Computed values

PBEsol gives the band of the rock of GeH3 bonded to Ge (2 modes per cell) at the reacting site before the step GeH3* → GeH* + H2(g) (at the two atoms of one dimer (Ge-GeH3 and Ge-H)) on otherwise H-terminated Si(001)-2×1 (2.4 nm² surface cell) an intensity-weighted average harmonic wavenumber of 438 cm⁻¹.